Calculated properties

Q: What does HSE12s give for In2AlPAs2 [No. 1]?
A: The theoretical widest gap near the Fermi level is 1.533 eV and the theoretical gap between filled and empty levels is 1.533 eV.

Task: estimate the WC result for a neutral Mn-on-Cu antisite (site 1 of 2) in MnAuCu6 [P-6m2] (24-atom cell) (remark: not the ground state).
Answer: density of states within about 0.4 eV of the Fermi level 0.459 states/eV per atom, spin polarisation near the Fermi level -30.24 %, net spin moment of the cell 15.81 μB and largest spin moment on one atom 3.750 μB

Task: estimate the HSE06 result for the (110) surface of Mg3Zn2In [P4/mmm] (4.6 Å film).
Answer: theoretical band gap 0.00 eV

Task: estimate the HSE06 result for a (101) slab of Ta3B2 (thickness t ≈ 9 Å).
Answer: density of states within about 0.2 eV of the Fermi level 0.333 states/eV per atom

Q: What does HSE06 give for CaSnO3 [No. 63]?
A: The theoretical smallest direct gap is 4.384 eV.

Task: estimate the HSE06 result for a (1 0 0) slab of FrK2NbO4 [No. 121] (thickness t = 9.7 Å).
Answer: surface energy 0.36 J/m2

Task: estimate the r2SCAN result for a (11-20) slab of HfPd4Al3 [No. 166] (thickness t = 6.6 Å).
Answer: work function 4.47 eV

Task: estimate the r2SCAN result for a neutral N interstitial in CoAl2 [P4/mmm] (24-atom cell).
Answer: density of states within about 0.4 eV of the Fermi level 0.329 states/eV per atom

Q: What does HSE06 give for Tl2PtCl5Br [I4mm]?
A: The theoretical band gap is 2.76 eV.

Task: estimate the PET-OMat-S (machine-learned potential) result for a neutral boron antisite on the phosphorus site (site 1 of 7) in Ga4Al2BP7 [No. 160] (pure-element reservoirs, 56-atom supercell).
Answer: formation energy 2.46 eV

Q: What does r2SCAN give for the (101) surface of Ga6Sn [P4/nbm] (9.4 Å film)?
A: The work function is 4.29 eV.

Q: What does optPBE-vdW give for NiIn3AuAg [No. 139]?
A: The density of states within about 0.4 eV of the Fermi level is 0.442 states/eV per atom.

Q: What does r2SCAN give for a (001) slab of FeCoNi (film thickness ~11 Å, plane indexed on the ordered lattice)?
A: The work function is 4.03 eV.

Q: What does r2SCAN give for Fe2Ni5 [C2/c]?
A: The shortest distance between two atoms is 2.441 Å.

Task: estimate the HSE06 result for Cd substituting for Ga (site 2 of 3) in In2Ga3P3As2 [Cm] (1 in 9) (remark: doubtful).
Answer: substitution energy 1.28 eV

Q: What does vdW-DF2 give for a niobium-for-silicon substitution in Cu2ZnSiSe4 [No. 31] (site fraction 1/4)?
A: The net spin moment of the cell is 1 μB and the largest spin moment on one atom is 0.813 μB.